Calculated properties

| formula | space group | case | method | cell length a [angstrom] | unit cell dimension c [angstrom] | average bond length at the dopant site (8 nearest neighbors) [angstrom] | relative variation of the volume per atom [%] |
|---|---|---|---|---|---|---|---|
| RhCo2NiAl4 | #166 | Pb(Al) defect (8-fold site), doped with 25% lead | DFT (r2SCAN) | 4.127 | 22.57 | 2.758 | 14.60 |